We ran r2SCAN meta-GGA on monoclinic β-Ga₂O₃ (C2/m) with 4.17% of the Ga atoms replaced by Sc (1.6×10²¹ cm⁻³) (periodic array of neutral dopants, site beside 6 O, at the undoped r2SCAN lattice, site symmetry m) (remark: not checked against measurements) and found that its mean nearest-neighbor distance of Sc is 2.089 Å, its shortest nearest-neighbor distance of Sc is 2.020 Å, its longest nearest-neighbor distance of Sc is 2.169 Å, its displacement of Sc from the lattice site is 0.06 Å, its mean nearest-neighbor distance of the replaced atom in the undoped host is 1.998 Å and its mean linear lattice strain if the cell were freed is 0.335 %.
When InAs (F-43m) with 6.25% of the In atoms replaced by Sc (1.1×10²¹ cm⁻³) (neutral dopant in a periodic supercell, lattice parameters fixed at undoped r2SCAN+rVV10 values, -43m site symmetry) is calculated with r2SCAN meta-GGA (remark: not checked against measurements), the mean nearest-neighbor distance of Sc is 2.623 Å, the displacement of Sc from the lattice site is 0.00 Å and the mean nearest-neighbor distance of the replaced atom in the undoped host is 2.634 Å.